- Sm-doped tetragonal (P42/nmc) Hf0.5Zr0.5O2 with Sm on 6.25% of cation sites and compensating vacancies on 1.56% of O sites, zero stress, one Hf15Zr15Sm2O63 special quasirandom structure (SQS): r²SCAN+rVV10 (remark: the tetragonal cell is distorted, and is tetragonal only on average) Bader charge of Sm (average) 2.21 e, Bader charge of Hf (average) 2.73 e, Bader charge of Zr (average) 2.70 e, Bader charge of O (average) -1.36 e
- Sm-doped tetragonal (P42/nmc) ZrO2 with Sm on 12.5% of cation sites and compensating vacancies on 3.12% of O sites, zero stress, one Zr28Sm4O62 special quasirandom structure (SQS): r²SCAN+rVV10 Bader charge of Sm (average) 2.22 e, Bader charge of Zr (average) 2.69 e, Bader charge of O (average) -1.36 e
- non-polar Pbcn phase of HfO2 with 6.25% of the cations replaced by Sm and 1.56% of the O sites vacant for charge compensation, zero stress, one Hf30Sm2O63 special quasirandom structure (SQS): r²SCAN+rVV10 Bader charge of Sm (average) 2.23 e, Bader charge of Hf (average) 2.73 e, Bader charge of O (average) -1.37 e
- tetragonal (P42/nmc) HfO2 with Sm on 12.5% of the cation sites and compensating vacancies on 3.12% of the O sites, stress-free, one quasi-random Hf28Sm4O62 cell: r²SCAN+rVV10 (remark: the tetragonal cell is distorted, and is tetragonal only on average; nearer to cubic than to tetragonal) Bader charge of Sm (average) 2.21 e, Bader charge of Hf (average) 2.73 e, Bader charge of O (average) -1.38 e